Computed values

At the RPBE + defect scattering theory level, N at a vacancy of Pt near Pt on Al's site in Pt2Al3 (P-3m1) (replacing one 2d Al atom) (remark: not checked against measurements) shows a Δρ_0,avg/c in the dilute limit of 52.0 μΩ cm per at.%.

At the HISS level, nitrogen incorporated in place of oxygen in an amorphous Ga-Zn-O network (Ga-to-Zn ratio of 5 to 1) (at an O site originally bonded to Ga at 1.84 Å, Ga at 1.86 Å, Ga at 2.01 Å) (remark: a learned potential made the glass; not checked against measurements, and a related check on crystals missed; a single hole may be bound too weakly; one site in one model; may include the glass's own relaxation; includes a lasting rearrangement of the glass) shows an effective electron correlation energy (U) of 1.10 eV.

According to HSE06, N on Si's site with added H near the interface of pseudomorphic Si0.5Ge0.5 on Si(001) (3.1 Å into the Si from interface 1) (remark: one site in one model; not checked against measurements) has a passivation reaction energy relative to H2 molecules, with the Fermi level at Si0.5Ge0.5 midgap (negative if exothermic) of -0.66 eV.

According to HSE06, a substitutional Li atom in C (No. 227) (net spin 1 μB at charge -2 and 0 μB at charge -3) (remark: an unsure charge correction; such values missed their lab check) has an emission FWHM at 0 K for electron capture in charge state -2 of 0.35 eV and an emission FWHM at 0 K for hole capture in charge state -3 of 0.26 eV.

According to r2SCAN with HSE06 band edges, Re on Y's site in YAl3N4 (Cm) (an ordered alloy) (remark: such peaks were too low in GaN) has a peak emission energy E_em for hole capture at charge +1 (if radiative) of 1.32 eV.

According to transition-state theory on rev-vdW-DF2//r2SCAN+rVV10, the reaction Cl* + H* → HCl(g) (recombinative desorption) at two bonded surface atoms (In-Cl and P-H) on otherwise clean InP(111)A 2×2 surface (1.80 nm² cell) (remark: r2SCAN+rVV10 missed its lab check on barriers; the products lie above the transition state) has a log10(k/s⁻¹) at 400 °C of 5.6, a log10(k/s⁻¹) at 550 °C of 7.0 and a log10(k/s⁻¹) at 700 °C of 7.9.

At the r2SCAN level, Rh impurity in Ti (No. 194) (remark: this method missed its lab check) shows an equilibrium interstitial diffusion activation energy Q, measured from its lowest-energy site of 1.70 eV.

According to ωB97M-V//ωB97X-D3(BJ), gaseous Pt(MeCp)Me2(NH2) (name: amidodimethyl(methylcyclopentadienyl)platinum) (remark: not checked against measurements) has a vertical IE of 7.98 eV, an adiabatic ionization potential of 6.85 eV, an adiabatic EA with rearrangement of the anion of 0.98 eV and a vertical photodetachment energy of the anion in its rearranged form of 2.97 eV.

At the PBEsol level, B (interstitial) at the commensurate heterointerface of tetragonal-structure MoSi2(110) and Ti(0001) (one solute atom per 0.71 nm², matched at 4:9 surface cells, rotated by 0.1°, Ti strained by 2.8% and 2.5%) (remark: the same calculation in r2SCAN missed its lab check; an idealized interface, with no sites tried inside the Ti; a lower, rearranged form isn't counted; the conductor would break within itself first) shows a solute-induced change in the work of separation per solute atom in the Rice-Wang model, solute on the MoSi2 side after fracture (negative = embrittling) of 0.85 eV.

According to r2SCAN ΔSCF on r2SCAN+rVV10 geometries, an Al atom (in C2H6Al; bonded to 2 C, and to 2 O of the surface) of the adsorbed product of the step O-H* + AlMe3 → O-AlMe2* + CH4 on dehydrated amorphous SiO2 with strained, exposed Si sites and 1.4 free OH/nm² (coverage 0.69 per nm²) (remark: not checked against measurements; one small patch, and a learned potential made the glass; the surface is metastable, as it has a lower form; the product may have lower forms) has an Al 2p3/2 binding energy shift relative to Al bonded to 3 C in gas-phase trimethylaluminum of -0.28 eV, an initial-state effect on the Al 2p3/2 CLBE shift, referenced to Al bonded to 3 C in AlMe3 vapor of 0.46 eV and a screening contribution to the Al 2p3/2 binding-energy shift relative to gas-phase TMA (Al bonded to 3 C) of -0.74 eV.

According to DD-PBE0 on HSE06 geometries, interstitial Ni in alpha-Al2O3 (R-3c) (charge +3, spin 1/2, about Ci symmetry, nucleus: O with 1 Ni at 1.85 Å and 4 Al at 1.92 to 2.20 Å, 1.85 Å from the atom with the most spin, mean of 2 alike) has a ¹⁷O Fermi contact term of -10.2 MHz, an anisotropic ¹⁷O hyperfine coupling constant b (A∥ = a + 2b) of -0.39 MHz, a quadrupolar coupling constant χ of oxygen-17 of -4.78 MHz and a N↑ − N↓ in the atom's Voronoi cell of -0.013 electrons.

At the rev-vdW-DF2 level, CH3OH(ads) → CH3O(ads) + H(ads) on Ru(0001) at a CH2CHCH2 precoverage of 2.9 nm⁻² (1.02 nm² cell) shows an O-H bond length in the transition state (breaking bond) of 1.39 Å, a magnitude of the TS imaginary frequency with the slab atoms held fixed of 1098 cm^-1, a net QTAIM charge on the adsorbate in the transition state of -0.40 e and a ZPE difference between transition state and initial state of -0.20 eV.